{"compound": "vacuum-separated Hf0.5Zr0.5O2 (001) slab containing 6 cation planes and constructed from the non-centrosymmetric orthorhombic structure (space group Pca2_1)", "system": "polar axis c, Hf and Zr in alternate planes, 1×2 cell, with 2 × (OH⁻ added on the positive face and H⁺ added on the negative face), doped with 1 Ge for Hf per 53 Å² cell, dopants in the outermost cation layer at the polarization's positive face", "method": "LDA on r2SCAN+rVV10 geometries", "remark": "the same calculation in r2SCAN+rVV10 missed its lab check", "segregation energy from the film's middle (negative if favorable) [eV per Ge]": -1.133}